the interface of β-(InxGa1−x)2O3 (x = 0.125) with β-Al0.25In0.5Ga1.25O3 grown on β-In0.25Ga1.75O3(001) was studied in a dielectric-dependent hybrid with spin–orbit coupling, where its band offset CBM(β-Al0.25In0.5Ga1.25O3) − CBM(β-In0.25Ga1.75O3) equals 0.0272 eV, its calculated band gap of β-In0.25Ga1.75O3 equals 4.74 eV and its calculated band gap of β-Al0.25In0.5Ga1.25O3 equals 4.63 eV. Within HSE06 with spin–orbit coupling, the interface of InAs with InAs1−xPx (x = 0.375) grown on InAs(001) is found to have a band offset CBM(InAs0.625P0.375) − CBM(InAs) of 0.167 eV, a band offset VBM(InAs) − VBM(InAs0.625P0.375) of 0.0908 eV, a calculated band gap of InAs of 0.300 eV and a calculated band gap of InAs0.625P0.375 of 0.558 eV. Within HSE06 with spin–orbit coupling, the interface of Si1−xGex (x = 0.75) with Si1−xGex (x = 0.53125) grown on Si(110) is found to have a band offset CBM(Si0.46875Ge0.53125) − CBM(Si0.25Ge0.75) of -0.00248 eV, a band offset VBM(Si0.25Ge0.75) − VBM(Si0.46875Ge0.53125) of 0.238 eV, a calculated band gap of Si0.25Ge0.75 of 0.428 eV and a calculated band gap of Si0.46875Ge0.53125 of 0.663 eV. Within HSE06 with spin–orbit coupling, the interface of Ge with Si1−xGex (x = 0.03125) grown on Si(110) is found to have a band offset CBM(Si0.96875Ge0.03125) − CBM(Ge) of -0.138 eV, a band offset VBM(Ge) − VBM(Si0.96875Ge0.03125) of 1.06 eV, a calculated band gap of Ge of 0.173 eV and a calculated band gap of Si0.96875Ge0.03125 of 1.09 eV. Within HSE06 with spin–orbit coupling, the interface of ZnxCd1−xSe (x = 0.5) with Zn0.5625Cd0.3125Mg0.125Se grown on InP(001) is found to have a band offset CBM(Zn0.5625Cd0.3125Mg0.125Se) − CBM(Zn0.5Cd0.5Se) of 0.190 eV, a band offset VBM(Zn0.5Cd0.5Se) − VBM(Zn0.5625Cd0.3125Mg0.125Se) of 0.0548 eV, a calculated band gap of Zn0.5Cd0.5Se of 1.75 eV and a calculated band gap of Zn0.5625Cd0.3125Mg0.125Se of 2.00 eV. Within HSE06 with spin–orbit coupling, Hg0.4375Cd0.5625S/Hg0.0625Cd0.9375S on InP(001) is found to have a band offset CBM(Hg0.0625Cd0.9375S) − CBM(Hg0.4375Cd0.5625S) of 0.436 eV, a band offset VBM(Hg0.4375Cd0.5625S) − VBM(Hg0.0625Cd0.9375S) of 0.258 eV, a calculated band gap of Hg0.4375Cd0.5625S of 1.27 eV and a calculated band gap of Hg0.0625Cd0.9375S of 1.96 eV. Al0.5Ga0.5N/In0.1875Al0.8125N on GaN(10−10) was studied in HSE06 with spin–orbit coupling, where its band offset CBM(In0.1875Al0.8125N) − CBM(Al0.5Ga0.5N) equals -0.268 eV and its calculated band gap of Al0.5Ga0.5N equals 3.98 eV. the interface of GaAs1−xSbx (x = 0.5) with Al0.4375Ga0.5625As0.5625Sb0.4375 grown on GaAs0.5Sb0.5(001) was studied in HSE06 with spin–orbit coupling, where its band offset CBM(Al0.4375Ga0.5625As0.5625Sb0.4375) − CBM(GaAs0.5Sb0.5) equals 0.317 eV, its band offset VBM(GaAs0.5Sb0.5) − VBM(Al0.4375Ga0.5625As0.5625Sb0.4375) equals 0.229 eV, its calculated band gap of GaAs0.5Sb0.5 equals 0.754 eV and its calculated band gap of Al0.4375Ga0.5625As0.5625Sb0.4375 equals 1.30 eV. the interface of AlxGa1−xAs (x = 0.125) with In0.375Ga0.625As0.4375P0.5625 grown on GaAs(001) was studied in HSE06 with spin–orbit coupling, where its band offset CBM(In0.375Ga0.625As0.4375P0.5625) − CBM(Al0.125Ga0.875As) equals -0.0763 eV, its band offset VBM(Al0.125Ga0.875As) − VBM(In0.375Ga0.625As0.4375P0.5625) equals 0.113 eV, its calculated band gap of Al0.125Ga0.875As equals 1.44 eV and its calculated band gap of In0.375Ga0.625As0.4375P0.5625 equals 1.48 eV. β-Ga2O3/β-Al0.25In0.5Ga1.25O3 on β-Ga2O3(010) was studied in a dielectric-dependent hybrid with spin–orbit coupling, where its band offset CBM(β-Al0.25In0.5Ga1.25O3) − CBM(β-Ga2O3) equals -0.306 eV, its calculated band gap of β-Ga2O3 equals 5.04 eV and its calculated band gap of β-Al0.25In0.5Ga1.25O3 equals 4.58 eV. the interface of In0.3125Ga0.6875As0.125P0.875 with In0.4375Al0.1875Ga0.375As grown on GaAs(001) was studied in HSE06 with spin–orbit coupling, where its band offset CBM(In0.4375Al0.1875Ga0.375As) − CBM(In0.3125Ga0.6875As0.125P0.875) equals -0.365 eV, its band offset VBM(In0.3125Ga0.6875As0.125P0.875) − VBM(In0.4375Al0.1875Ga0.375As) equals -0.403 eV, its calculated band gap of In0.3125Ga0.6875As0.125P0.875 equals 1.84 eV and its calculated band gap of In0.4375Al0.1875Ga0.375As equals 1.07 eV. Within HSE06 with spin–orbit coupling, the interface of GaAs with In0.25Al0.25Ga0.5As0.3125P0.6875 grown on GaAs(001) is found to have a band offset CBM(In0.25Al0.25Ga0.5As0.3125P0.6875) − CBM(GaAs) of 0.281 eV, a band offset VBM(GaAs) − VBM(In0.25Al0.25Ga0.5As0.3125P0.6875) of 0.408 eV, a calculated band gap of GaAs of 1.30 eV and a calculated band gap of In0.25Al0.25Ga0.5As0.3125P0.6875 of 1.99 eV.